Computed values

| Formula | Case | Method | Remark | Result |
|---|---|---|---|---|
| M-phase (P21/c) HfO2 (100) film with 6 layers of metal ions and vacuum on both sides | H2O coverage of 1 per 27 Å² on each side | r2SCAN on r2SCAN+rVV10 geometries | not checked against measurements | energy with respect to the bulk monoclinic (P21/c) phase and isolated H2O at 0 K 230.4 meV per cation |
| adlayer of atomic Ru on Ru/Si-terminated CsCl-type RuSi(110) | lateral cell area: 0.97 nm² | rev-vdW-DF2 | lies above a mixture of thinner and denser layers in rev-vdW-DF2; the program warned about an electronic state | work function of the adsorbate-covered surface at 8.2 per nm² 4.66 eV; average Bader charge per adsorbate at a coverage of 8.2 nm⁻² -0.25 e; work function of the adsorbate-covered surface at 14.4 per nm² 5.28 eV; average Bader charge per adsorbate at a coverage of 14.4 nm⁻² -0.19 e |
| clean (110) surface of tungsten | reaction MoCl5 → MoCl4* + Cl* at a full inhibitor layer of 1,2,4-triazole (bound by triazole → C2H3N3*; 2.7 per nm²), slab cell with a surface area of 1.48 nm² | rev-vdW-DF2//r2SCAN+rVV10 | not checked against measurements; an unconfirmed saddle; the inhibitors move aside, over an unknown barrier | transition-state energy relative to the separated reactants -3.03 eV; ΔE_TS, inhibited minus uninhibited surface, each at its best site 3.11 eV |
| pristine Ru(0001) slab | band of the in-plane vibration of H bonded to three Ru (the lower in wavenumber of 2 such; one mode per cell) at the reacting site after the step N2H4 → NHNH2* + H* (N2H4 dissociates at a bond to H), A_cell = 1.0 nm² | rev-vdW-DF2 | not checked against measurements; the product may have lower forms | infrared band strength per cell for out-of-plane polarisation 0.0 km/mol |